monoclinic HfO2, complex of an interstitial N atom and an interstitial N atom
functional: r2SCAN
remark: the host may rearrange around N_i–N_i(-4); N_i–N_i(-4) may not be converged
metastable (4-/3-) level relative to the valence band maximum: 3.02 eV

KOH·4H2O (P21/c), (100) surface, ending in H over OH2
functional: r2SCAN+rVV10
calculated surface band gap: 4.87 eV

(1-10) triclinic Cd(H2PO3)2·H2O surface (P-1, #2), H (out of HO) termination above H, O (out of HO) and O, from the bulk band edges
functional: r2SCAN+rVV10
ionization potential (IP): 7.7 eV

(110) double perovskite Cl6Cs2LiLu surface, half a plane of Cl termination above Cs2LiLuCl2
functional: r2SCAN+rVV10
offset of occupied surface levels above the VB edge: 0.66 eV
directionally averaged tensile surface stress: 0.1 N/m

CuNb2O6 (Pbcn), (001) surface, ending in O over O and O
functional: r2SCAN
displacement of surface oxygen atoms away from the middle of the slab: -0.04 Å

o-O5P2, O vacancy, site 16b at 0.08 0.31 0.02
functional: r2SCAN with HSE06 band edges
remark: further charges may be stable
(0/2+) level relative to the valence band maximum: 2.28 eV
(0/2+) level's depth below the conduction band minimum: 5.34 eV

trigonal F6InSbZn (P3, #143)
functional: r2SCAN+rVV10
calculated bandgap energy: 2.9 eV

orthorhombic CaO4Sc2 (Cmcm, #63)
functional: r2SCAN with HSE06 band edges
p-type pinning level above the valence band edge: 1.19 eV
n-type pinning energy below the conduction band minimum: -0.84 eV

monoclinic SbSe6Sn2 (C2/m, #12)
functional: r2SCAN+rVV10
interlayer d-spacing of the bulk: 6.24 Å
shortest interatomic distance between layers: 3.61 Å

rhombohedral ClF6Na3Sn2 (R-3c, #167), Sn on the Na site, site 6b at 0 0 0, in the growth that favours it most
functional: r2SCAN with HSE06 band edges
remark: further charges may be stable
E_form (EF at midgap): 1.18 eV

tetragonal Cs3H5Zn (I4/mcm, #140), H vacancy, site 4c at 0 0 0, in equilibrium with the phases into which the crystal would decompose
functional: r2SCAN with HSE06 band edges
remark: further charges may be stable
defect formation energy of the +1 charge state for EF at the valence band edge: -1.87 eV
defect formation energy of the 0 charge state for EF at the valence band edge: 0.51 eV
defect formation energy of the -1 charge state for EF at the valence band edge: 4.36 eV

orthorhombic Cu2Lu2O5 (Pna2_1, #33), neutral Lu vacancy, site 4a at 0.21 0.22 0.33, Lu-rich
functional: r2SCAN
formation energy of the unrelaxed defect: 13.43 eV
total magnetic moment change ΔM: 1 μB

wolframite-type MgMoO4, F replacing O, site 4g at 0.28 0.39 0.06, in the growth that favours it most
functional: r2SCAN with HSE06 band edges
remark: further charges may be stable
defect formation energy of the +1 charge state for EF at the valence band edge: -2.65 eV
defect formation energy of the 0 charge state for EF at the valence band edge: 0.27 eV

(110) tetragonal AuBe12 surface (I4/mmm, #139), half a plane of Be termination above 2 Be and 2 Be
functional: r2SCAN
displacement of surface beryllium atoms away from the middle of the slab: -0.19 Å

rhombohedral GaInO4Zn (R3m, #160), interstitial Li atom, in the growth that favours it most
functional: r2SCAN with HSE06 band edges
defect formation energy of the +1 charge state for EF at the valence band edge: -1.70 eV
defect formation energy of the 0 charge state for EF at the valence band edge: 1.28 eV

(011) orthorhombic Gd3MoO7 surface (P2_12_12_1, #19), half a plane of O termination above O, O, 2 O, 2 O, 3 Gd, 2 Mo, 3 Gd, 2 O, 2 O, O, O, 2 O and 2 O, from the bulk band edges
functional: HSE06
electron affinity χ: 3.2 eV